Computed values

* clean W(110), surface W atom (bonded to 10 W, and to Si of the adsorbate; level with the adsorbate-free surface's top heavy atom) beside reacted SiH2 (split into Si (on W) and 2 × H (on W)), θ = 0.88 nm⁻²: r2SCAN ΔSCF on r2SCAN+rVV10 geometries (remark: its lab check passed, but had no case like this; other products may be lower) W 4f7/2 core-level binding energy (CLBE, Fermi-level reference, aligned to one measured peak) 31.05 eV, ΔEB(W 4f7/2) relative to the substrate line -0.34 eV, W 4f7/2 initial-state shift vs. the substrate line -0.28 eV, final-state contribution to the W 4f7/2 core-level shift relative to the substrate peak -0.06 eV
* non-crystalline In-Ga oxide of metal composition In:Ga = 3:1, O atom (bonded to 3 In and 1 Ga; 3.40 Å from the defect) at interstitial H (charge +1; as a hydroxyl; nearest metals In at 2.7 Å, In at 2.7 Å, In at 2.8 Å, Ga at 3.1 Å and In at 3.5 Å): DFT-r2SCAN (remark: not checked against measurements; a learned potential made the glass; without the cell's charged background, about 0.2 eV higher per unit of positive charge; with the core hole its sign may differ) initial-state O 1s core-level binding energy shift relative to the O average in the defect-free film 0.11 eV, initial-state contribution to the O 1s binding energy shift, referenced to the same atom with no defect present 0.06 eV
* first intermediate in the aqueous cleavage of the Si-N bond of Si(NH2)2-NH in the ring Si(NH2)2NH(SiH2NH)3 (a cluster model of silicon nitride) by HF with H3O⁺, 3 further explicit waters, etchant at 1 mol/L, its parts already together, associative path; at this point: adduct: B3LYP-D4/C-PCM Si–N distance to the leaving group 1.719 angstrom, Si-O bond length (entering group) 1.853 angstrom, angle θ between the newly formed bond and the bond to the leaving group (LG) 92 °
* Ni(PF3)4* on Ni/Si-terminated NiSi(111) precovered with 2.6 N(CH3)2/nm², A = 1.54 nm²: optB88-vdW//rev-vdW-DF2 (remark: the same calculation in rev-vdW-DF2 missed its lab check on clean surfaces) adsorbate binding energy (negative = attractive) -0.75 eV, E_ads − E_ads(clean surface), positive if weaker -0.01 eV
* zinc-blende GaAs [F-43m], O on As's site next to interstitial H, charge +1, spin 1/2, about Cs symmetry, nucleus: As with 4 Ga at 2.45 to 2.46 Å, 2.45 Å from the atom with the most spin: PBEsol on HSE06 geometries (remark: this charge is never the stable one) CQ(⁷⁵As) 16.3 MHz, integrated spin magnetization in the atom's Voronoi volume 0.042 electrons
* CH2CH(CH2)O* dissociation to CH2CH(CH)O* + H* at the (111) surface of platinum: harmonic transition-state theory on RPBE//rev-vdW-DF2 200 °C forward rate constant, log10(k/s⁻¹) 1.7, 300 °C forward rate constant, log10(k/s⁻¹) 3.7, 400 °C forward rate constant, log10(k/s⁻¹) 5.1, log₁₀(k_−1/s⁻¹), reverse step, per site with θ = 1 for each reacting adsorbate, T = 300 °C 8.4
* low quartz (silicon dioxide), H_i–Al_Si, total spin moment of 1 μB in the -1 charge state and 0 μB in the -2 charge state: HISS (remark: one charge is never the lowest (negative U); the pair isn't bound at some charges) mass-weighted structural difference ΔQ = (Σ mi ΔR_i²)^½ between charge states -1 and -2 4.51 amu^½ Å, maximum atomic displacement between charge states -1 and -2 1.26 angstrom
* H interstitial near the Al2O3–Ge(001) interface, 4.6 Å into the amorphous Al2O3 from interface 1, the upper (001) face of Ge against Al2O3, bonded to 1 O at charge +1, bonded to 2 Al at charge -1, Fermi level at the VBM of Ge, against H2 molecules: HISS (remark: one site in one model; not checked against measurements) ΔEf, charge state -1 3.08 eV
* hydroxylated hexagonal La2O3(0001) surface at a coverage of 10.0 OH nm⁻², C atom (in C2H5Al; bonded to 3 H and C) of the adsorbed product of the step O-H* + O-AlEt2* → (O)2AlEt* + C2H6 (earlier: AlEt3 monomer binds at O-H and loses Et as C2H6), θ = 0.83 nm⁻²: r2SCAN on r2SCAN+rVV10 geometries (remark: one of several forms of this termination; the surface is metastable, as it has a lower form; the product may have lower forms; a little less sure, as it converged slowly) Bader charge on C in the core-hole state, including the charge of the hole -1.07 e, number of electrons gained by the adsorbate on core-hole formation from Bader analysis, which overestimates the charge transfer 0.08
* anatase (titania), Sc_Ti, total spin moment of 1 μB in the 0 charge state and 0 μB in the -1 charge state: HISS + one-dimensional multiphonon theory with HSE06 coupling (remark: the same atoms are lower as another defect; the carrier changes its orbital on the way; other routes probably dominate; such values missed their lab check badly, and real capture can be far faster) direct multiphonon electron capture cross-section at 300 K, charge state 0 3.6e-23 cm²
* the reaction SiH3CH3* → SiH2CH3* + H* on Ru/Si-terminated CsCl-type RuSi(110) precovered with 13.4 O per nm², 0.97 nm² cell: rev-vdW-DF2 (remark: this method missed its lab check on clean surfaces' barriers; the surface itself rearranges; the layer rearranges into a lower form than its reference; it may split as it lands; the layer has a lower arrangement that the search missed; counts from the reactant's rearranged layer; the top may be too high, as its layer is in a higher form than the reactant's; may include a further rebuilding of the surface; the barrier may be too low, as DFT didn't follow the whole path) reaction barrier measured from the adsorbed reactant 1.40 eV
* aqueous conversion of [CeF3(OH)(H2O)3] (capped trigonal prismatic, singlet) to [CeF3(OH)(H2O)3] (pentagonal bipyramidal, singlet): ωB97M-V/SMD//B3LYP-D4 with 12 explicit outer waters and a learned potential's vibrations (remark: not checked against measurements; unsure by about 10 kJ/mol) ΔG⦵ at 25 °C 42.0 kJ/mol
* gas-phase dissociation Pt(CO)3(SMe2)⁻ (in loosely held pieces) → Pt(CO)3⁻ + Me2S: ωB97M-V//ωB97X-D3(BJ) (remark: not checked against measurements) D(0 K) 0.27 eV
* amorphous In-Ga-Zn oxide (In:Ga:Zn = 5:1:3), In atom (bonded to 5 O; 2.84 Å from the defect) at an O vacancy (charge 0; the missing O was bonded to 3 In and 1 Zn; nearest metals Zn at 1.7 Å, In at 2.0 Å, In at 2.2 Å, In at 2.8 Å and Zn at 3.0 Å): HSE06 on r2SCAN geometries (remark: such values missed their lab check, which had only other elements; a learned potential made the glass; it may ionize in a larger cell) C_Q(¹¹⁵In) -326 MHz
* diamond cubic elemental silicon, C_Si–C_Si, total spin moment of 1 μB in the -1 charge state and 0 μB in the -2 charge state: HISS (remark: the pair isn't bound at some charges; such barriers missed their lab check, and real ones can be far lower) classical electron-capture energy barrier from the crossing of the configuration-coordinate curves, initial charge -1 0.00 eV, Marcus barrier for electron capture in charge state -1 0.00 eV, Marcus activation energy for hole capture by the defect in charge state -2 1.63 eV
* Cl adatom on the Ni-terminated (100) facet of δ-Ni2Si, with lattice parameters b < a < c and 7.6 CH3 per nm² preadsorbed, A = 1.05 nm²: rev-vdW-DF2 (remark: this method missed its lab check on clean surfaces; the layer rearranges into a higher form than its reference, and a lower one may exist; the search may have missed a lower arrangement of the layer) adsorbate binding energy (negative = attractive) -2.58 eV, E_ads − E_ads(clean surface), positive if weaker 0.99 eV
* h-boron nitride [P63/mmc], Si_B–Al_B, at the measured lattice, charge +1, atom: Al with 4 N at 1.75 to 2.09 Å, part of the defect: PBEsol ΔSCF on r2SCAN geometries (remark: such values missed their lab check, which had only other elements) ΔEB(Al 2p) relative to Al_B (q = 0) 1.02 eV
* non-crystalline In-Ga oxide of metal composition In:Ga = 2:1, hydroxyl's O at interstitial H (charge +1): DFT-r2SCAN (remark: such values missed their lab check; a learned potential made the glass; some sites include a lasting rearrangement of the glass) ⟨abs(C_Q)⟩ of ¹⁷O over 11 sites bonded to 3 In 4.47 MHz, mean magnitude of the ¹⁷O quadrupolar coupling constant C_Q over the 3 sites coordinated by 1 In and 1 Ga 6.11 MHz, mean magnitude of the ¹⁷O quadrupolar coupling constant C_Q over the 7 sites coordinated by 1 In and 2 Ga 4.49 MHz
* orthorhombic Sb2Se3 [Pnma], Gd on Sb's site, on the 4c site with 6 Se neighbours at a mean 2.95 Å: r2SCAN+rVV10 with HSE06 band edges (remark: a charge may not be stable; the carriers may be the host's own) lowest stable charge state q -2 e
* amorphous In-Ga-Zn-O (In:Ga:Zn = 1:3:6), Zn atom (bonded to 4 O at 1.94 to 2.09 Å), sample 5, generated by quenching, no defect introduced: DFT-r2SCAN (remark: such values missed their lab check; a learned potential made the glass) ⁶⁷Zn NQCC (C_Q) 16.6 MHz, quadrupolar asymmetry 0.36
* the reactant complex of the gas-phase abstraction RuF5 + GeH3 → RuF4 + GeH3F, quintet: r2SCAN-D4//ωB97X-D3(BJ) (remark: not checked against measurements) enthalpy at 298 K with respect to the infinitely separated reactants -77.7 kJ/mol
* adsorbate-free β-Si3N4(0001), Si atom (in H2ISi; bonded to 2 H and I, and to N of the surface) of reacted SiH2I2 (split into H2ISi (on N and Si) and I (on Si)), θ = 0.67 nm⁻²: r2SCAN ΔSCF on r2SCAN+rVV10 geometries (remark: not checked against measurements; the surface is metastable, as it has a lower form; other products may be lower) Si 2p3/2 core-level shift relative to Si bonded to 2 H and 2 I in gas-phase SiH2I2 -0.76 eV, Si 2p3/2 initial-state CLS (vs. Si bonded to 2 H and 2 I in gas-phase SiH2I2) 0.26 eV, Si 2p3/2 final-state shift with respect to Si bonded to 2 H and 2 I in the free SiH2I2 molecule -1.02 eV
* rutile stannic oxide, Ta_Sn–Al_Sn, +1 charge state, S = 1/2, symmetry close to Cs: DD-PBE0 on HSE06 geometries N↑ − N↓ summed over all Al atoms -0.01 electrons, N↑ − N↓ summed over all O atoms 1.02 electrons, N↑ − N↓ summed over all Sn atoms -0.01 electrons, N↑ − N↓ summed over all Ta atoms 0.00 electrons
* near-interface hydrogen interstitial in SiO2/4H-SiC(1-100), 1.8 Å into the 4H-SiC from interface 2, bonded to 1 Si at charge +1, bonded to 1 Si at charge -1: DFT-r2SCAN (remark: one site in one model; shallow levels aren't counted; includes a wider rearrangement of the stack; involves a charge that breaks a bond of the interface's own; the defect moves or rebonds away from this site) stable charge state at the VBM of 4H-SiC 1 e, stable charge state at the CBM of 4H-SiC -1 e